Simulation summary

Calculations on a vanadium dopant on a Hf site in baddeleyite-type HfO2 (charge -1, spin 1, about C1 symmetry, nucleus: V with 7 O at 2.02 to 2.30 Å, part of the defect and with the most spin) with r²SCAN on HSE06 geometries (remark: not checked against measurements) yield a C_Q(⁵¹V) of -4.48 MHz.